H_{i} diffusion in zinc-blende gallium(III) arsenide (q=-1) was studied in DFT-HSE06, where its migration barrier (in all three dimensions) equals 0.98 eV.

Br_{i} diffusion in ordered crystalline IGZO (q=-1) was studied in DFT-HSE06 (remark: r2SCAN's barrier changed by -0.40 eV from the smaller supercell to the larger, so it may not be converged in the cell's size; In r2SCAN another form that isn't compact lies up to 0.2 eV below the one that the barrier counts from), where its migration barrier (along [0 1 0]) equals 1.13 eV.

F_{i} diffusion in Ca5(BO3)3F (space group No. 8) (ion charge: -1, path: the easiest) was studied in HSE06 on a learned potential's paths, where its migration barrier equals 0.05 eV.

Within DFT-HSE06, diffusion of Zr-site Mg via Zr vacancies in monoclinic zirconium dioxide (q=-6) (remark: The guest and the vacancy have formal charges of one sign, so they may repel, and be kept together only by the definition) is found to have a migration barrier (along [0 0 1]) of 2.00 eV and a top of the highest hop in which the guest moves of 1.52 eV.